Simulation summary

Crystal  Case  Functional  Remark  Result
a-SiO2 with 4.1 Si-CH3 groups/nm²  etch step (*O)3Si(CH3) + HF(g) → (*O)2SiF(CH3) + *OH (HF breaking the Si-O back bond), at the Si that starts bonded to O at 1.61, O at 1.64, O at 1.66 and C at 1.84 Å, whose 1.66 Å bond breaks, 1.45 nm² cell  RPBE//r²SCAN+rVV10  not checked against measurements; one patch of a glass that a learned potential made; one site of one small amorphous model  pre-reaction adsorption energy (negative = favorable) -0.22 eV; ΔE_rxn (separated reactants → product, best site found) -1.69 eV
clean Si0.5Ge0.5(001)-(2×1) surface, pseudomorphically strained to Si (−2.0% strain)  reaction SiH3CH3(g) → SiH2CH3* + H* (dissociative adsorption) at the two atoms of one dimer (bare Ge and bare Ge), 2.36 nm² cell  rev-vdW-DF2//r²SCAN+rVV10  not checked against measurements; one random arrangement of the alloy  adsorption energy prior to reaction, negative for binding -0.43 eV; reaction energy with the separated reactants as the zero of energy, to the product -1.25 eV
Si(110) surface covered with adsorbed chlorine  reaction GeH4(g) + Cl* → GeH3* + HCl(g) (exchange with a surface group; the two bonds swap partners) at a surface Si atom, 1.25 nm² cell  rev-vdW-DF2//r²SCAN+rVV10  not checked against measurements; includes the strain of a crowded layer  adsorption energy prior to reaction, negative for binding -0.16 eV; reaction energy with both reactants and products at infinite separation 0.48 eV; energy change from separated reactants to products still adsorbed on the surface 2.72 eV